hexagonal ordered Mg₀.₅Zn₀.₅O in #186
functional: PBEsol
remark: without LO-TO splitting
highest zone-center phonon: 632 cm-1

orthorhombic NbTa₂Si in #40, (010)-plane biaxial strain: +0.5%
functional: HSE03+SOC
density of states within about 0.2 eV of the Fermi level: 0.860 states/eV per atom
energy relative to the unstrained cell: 0.733 meV/atom
mean in-plane stress, positive in tension: 1.467 GPa

monoclinic Rb₄HClBr₂ in #10, -3% [001] uniaxial strain, lateral dimensions fixed
functional: PBEsol
remark: without LO-TO splitting
highest zone-center phonon: 487 cm-1

orthorhombic MoWSiN in #25
functional: PET-MAD-S 1.6 (machine-learned potential)
remark: without LO-TO splitting
highest zone-center phonon: 559 cm-1

orthorhombic BaSi₆N₈O in #44
functional: r2SCAN
volume: 12 Å³/atom

alpha-cristobalite silicon(IV) oxide in #92
functional: HSE06+BSE
binding energy of the lowest direct exciton: 1.240 eV
refractive index at 589 nm with excitons: 1.561
experimental value: refractive index = 1.484 (low-cristobalite, at 589 nm, 298 K, synthetic, mean index, white light, immersion); SiO2 (α-quartz, P3121): exciton binding energy = 0.6 eV (single crystal, approximate, absorption edge minus first exciton peak)

orthorhombic Hf₂BiNaO₆ in #44
functional: DD-RSH-CAM+SOC
theoretical band gap: 4.5 eV

tetragonal Ni₂LuSi₂ in #139
functional: HSE06
volume: 14 Å³/atom

monoclinic ordered PbSnSeS₀.₅Te₀.₅ in #8, (001)-plane biaxial strain: +3%
functional: HSE06
theoretical smallest direct gap: 0.684 eV
energy relative to the unstrained cell: 7.985 meV/atom
mean in-plane stress, positive in tension: 1.418 GPa

InVO2 in R-3m, +4.5% shear strain between [0001] and [1-100]
functional: PET-OMat-S (machine-learned potential)
remark: without LO-TO splitting
highest zone-center phonon: 524 cm-1

orthorhombic MoZrN in #31
functional: PET-OMAD-S (machine-learned potential)
formation energy: -1.0 eV/atom

rhombohedral ordered Cd₀.₄Zn₀.₆Se₀.₆Te₀.₄ in #160, (112̄0)-plane biaxial strain: +1%
functional: Stillinger-Weber (force field)
lowest optical phonon at the zone centre (negative if imaginary): 34.50 cm⁻¹

tetragonal Ag₂CuCoSr₄N₂ in #139
functional: r2SCAN
density of states within about 0.2 eV of the Fermi level: 0.388 states/eV per atom
spin polarisation near the Fermi level: -18.01 %
largest spin moment on one atom: 1.614 μB

tetragonal AlGaScN₃ in #107, -1.6% [001] uniaxial strain
functional: PBEsol
energy relative to the unstrained cell: 2.386 meV/atom
uniaxial stress, positive in tension: -4.847 GPa

orthorhombic BaZnO₂ (barium zinc oxide) in #63, (001)-plane biaxial strain: -1.5%
functional: M06-SX
theoretical band gap: 4.4 eV

Zr2Co2Ag in Immm, +1.5% biaxial strain in the (001) plane, other dimensions held
functional: PBEsol+DMFT
largest lasting moment of a d shell in the paramagnet: 0.256 μB
largest instantaneous moment of a d shell: 1.463 μB
mass enhancement of the quasiparticles: 1.318